Crystal & Symmetry & Functional & Result \\
\hline
Ta3Nb2N5 & P-6m2 & PBEsol & a-axis lattice constant 2.928 Å; cell length c 14.33 Å; mass density 12.46 g/cm^3; average distance from each atom to its closest neighbor 2.213 Å \\
ordered Zr$_{0.5}$Ti$_{0.5}$Si & Amm2 & r2SCAN & a-axis lattice constant 3.679 Å; cell parameter along the b axis 3.662 Å; cell length c 9.680 Å; mass density 4.973 g/cm^3; average distance from each atom to its closest neighbor 2.529 Å \\